Formula  Symmetry  System  Functional  Remark  Result
SnMn3  P63/mmc, #194  (0001) surface plane, film thickness 4.3 Å  DFT (PBE)  -  mean density of states in a window of roughly ±0.2 eV centred on E_F 1.093 states/eV per atom; spin polarization near the Fermi level -49.46 %; highest spin moment of any atom 3.109 Bohr magnetons
Cs2TiPCl  P-6m2  (11-20) surface, 8.5 Å film  DFT (PBEsol)  -  mean density of states in a window of roughly ±0.2 eV centred on E_F 0.495 states/eV per atom; spin polarization near the Fermi level 1.79 %; highest spin moment of any atom 0.641 Bohr magnetons
NbO  Pm-3m, #221  (110) surface plane, film thickness 4.0 Å  DFT (r2SCAN)  -  mean density of states in a window of roughly ±0.2 eV centred on E_F 0.775 states/eV per atom
MoN  P63/mmc, #194  -  DFT (r2SCAN)  -  mean density of states in a window of roughly ±0.2 eV centred on E_F 0.362 states/eV per atom
Al7Ni  P-6m2, #187  (11-20) surface plane, film thickness 4.2 Å  DFT (PBE)  doubtful  mean density of states in a window of roughly ±0.2 eV centred on E_F 0.438 states/eV per atom
fcc Pd  -  (111) surface plane, film thickness 17.9 Å  DFT (PBE)  -  mean density of states in a window of roughly ±0.2 eV centred on E_F 2.278 states/eV per atom
HfWCN  P3m1  -  DFT (LDA)  -  mean density of states in a window of roughly ±0.2 eV centred on E_F 0.353 states/eV per atom; average Fermi velocity 3.727 10⁵ m/s
NiPtSi2  Pmc21, #26  (010) surface plane, film thickness 17.6 Å  r2SCAN+SOC  -  mean density of states in a window of roughly ±0.2 eV centred on E_F 0.411 states/eV per atom
PtKS6I  P312, #149  (11-20) surface plane, film thickness 9.2 Å  DFT (LDA)  doubtful: the average over energy may be far from the value at the Fermi level itself, and can even change the other way  mean density of states in a window of roughly ±0.2 eV centred on E_F 0.446 states/eV per atom
hexagonal diamond Sn  P63/mmc  -  DFT (r2SCAN)  -  mean density of states in a window of roughly ±0.2 eV centred on E_F 0.030 states/eV per atom
Heusler FeCo2In  Fm-3m  -  PW91  doubtful  mean density of states in a window of roughly ±0.2 eV centred on E_F 0.357 states/eV per atom; spin polarization near the Fermi level 12.89 %
NbTiHfN3  Imm2, #44  (010) surface plane, film thickness 4.4 Å  DFT (PBEsol)  -  mean density of states in a window of roughly ±0.2 eV centred on E_F 0.508 states/eV per atom
C54 TiSi2  -  (010) surface plane, film thickness 6.2 Å  DFT (PBEsol)  -  mean density of states in a window of roughly ±0.2 eV centred on E_F 0.618 states/eV per atom
NiAs-type TiS  -  (10-10) surface plane, film thickness 5.5 Å  DFT (r2SCAN)  -  mean density of states in a window of roughly ±0.2 eV centred on E_F 0.540 states/eV per atom
ZrNbCN  P4/mmm, #123  (110) surface plane, film thickness 9.0 Å  DFT (LDA)  -  mean density of states in a window of roughly ±0.2 eV centred on E_F 0.411 states/eV per atom
PbSi3CGe3  Cm, #8  (010) surface plane, film thickness 3.8 Å  DFT (LDA)  doubtful  mean density of states in a window of roughly ±0.2 eV centred on E_F 0.358 states/eV per atom